Simulation summary

r²SCAN+U predicts that Fe₃TiO₆ (P1) has a theoretical smallest direct gap of 1.10 eV.